DFT results

r²SCAN+rVV10 predicts that a-Si–Y–O–N (26.8 at.% Si, 10.9 at.% Y, 46.7 at.% O and 15.6 at.% N) (remark: a learned potential made the glass) has a density of 3.440 g/cm³, a Young's modulus of 101 GPa, a mean coordination of the cations of 4.65, a mean bond length of 1.926 Å and a formation energy of -2.71 eV/atom. r²SCAN+rVV10 predicts that (La2O3)0.493(BaO)0.507 glass (remark: a learned potential made the glass) has a density of 5.756 g/cm³, a Young's modulus of 54.4 GPa, a mean coordination of the cations of 5.82, a mean bond length of 2.520 Å and a formation energy of -3.37 eV/atom. r²SCAN+rVV10 predicts that amorphous In47Zn30Ga23 oxide (remark: a learned potential made the glass) has a density of 6.213 g/cm³, a Young's modulus of 103 GPa, a mean coordination of the cations of 4.96, a mean bond length of 2.061 Å and a formation energy of -1.77 eV/atom. DFT-r2SCAN predicts that a-GeTeSe (atomic ratio Ge:Te:Se = 33:16:51) (remark: a learned potential made the glass) has a static dielectric constant of 11.5. DFT-r2SCAN gives amorphous CoZrP alloy (atomic ratio Co:Zr:P = 67:17:16) (remark: a learned potential made the glass) a density of 7.832 g/cm³, a mean coordination of 12.0, a mean bond length of 2.610 Å and a formation energy of -0.297 eV/atom. r²SCAN with HSE06's shift gives a-Hf–La–O–N (33.1 at.% Hf, 3.3 at.% La, 49 at.% O and 14.6 at.% N) (remark: a learned potential made the glass) a calculated Tauc gap of 3.80 eV and a refractive index at 633 nm of 2.274. DFT-r2SCAN predicts that non-crystalline Si-La-Ti-O (cation ratio Si:La:Ti = 83:12:5) (remark: a learned potential made the glass) has a static dielectric constant of 6.19. DFT-r2SCAN predicts that a-Hf17Si12.1Ta3.6O67.3 (remark: a learned potential made the glass) has a static dielectric constant of 11.5. DFT-r2SCAN gives a-In20.9Al11.9Ga4.3Si2.4O60.5 (remark: a learned potential made the glass) a static dielectric constant of 13.3. r²SCAN with HSE06's shift gives amorphous Hf56La27Si17 oxide (remark: a learned potential made the glass) a calculated Tauc gap of 5.61 eV and a refractive index at 633 nm of 1.993. r²SCAN+rVV10 predicts that a-GeSbSeS (atomic ratio Ge:Sb:Se:S = 33:28:23:16) (remark: a learned potential made the glass) has a density of 4.824 g/cm³, a Young's modulus of 29.9 GPa, a mean coordination of 3.00, a mean bond length of 2.556 Å and a formation energy of -0.0652 eV/atom. r²SCAN with HSE06's shift gives a-Si–Al–O–N (37.4 at.% Si, 3.7 at.% Al, 15.9 at.% O and 43 at.% N) (remark: a learned potential made the glass) a calculated Tauc gap of 4.65 eV and a refractive index at 633 nm of 1.912. r²SCAN+rVV10 predicts that amorphous Si76Ti24 oxide (remark: a learned potential made the glass) has a density of 2.437 g/cm³, a Young's modulus of 61.8 GPa, a mean coordination of the cations of 4.12, a mean bond length of 1.675 Å and a formation energy of -3.02 eV/atom. DFT-r2SCAN gives a-Sn11.6Ga11.2In11.2Zn4.6O61.4 (remark: a learned potential made the glass) a static dielectric constant of 15.5. r²SCAN+rVV10 gives a-GeTeSe (atomic ratio Ge:Te:Se = 21:24:55) (remark: a learned potential made the glass) a density of 4.594 g/cm³, a Young's modulus of 13.8 GPa, a mean coordination of 2.45, a mean bond length of 2.467 Å and a formation energy of -0.0928 eV/atom. DFT-r2SCAN predicts that amorphous Hf78Zr22 oxynitride with 22% N (remark: a learned potential made the glass) has a static dielectric constant of 23.7.